DFT results

r2SCAN on HSE06 geometries predicts that a complex of a calcium-on-aluminum substitution and a vacancy on the nitrogen sublattice in 2H-AlN (charge -1, spin 1/2, about C1 symmetry, nucleus: Al with 3 N at 1.88 to 1.94 Å, 3.17 Å from the atom with the most spin) (remark: the isotropic part lacks core polarization) has an isotropic hyperfine parameter a for ²⁷Al of 111 MHz and an axial part b of the aluminum-27 hyperfine interaction (A∥ = A_iso + 2b) of 11.6 MHz.
r2SCAN on HSE06 geometries predicts that C on O's site next to Zr on Al's site in α-Al2O3 (R-3c) (charge 0, spin 1/2, about C1 symmetry, nucleus: Al with 6 O at 1.85 to 1.98 Å, 4.56 Å from the atom with the most spin) (remark: the isotropic part lacks core polarization) has an isotropic hyperfine parameter a for ²⁷Al of 7.51 MHz and an axial part b of the aluminum-27 hyperfine interaction (A∥ = A_iso + 2b) of 0.87 MHz.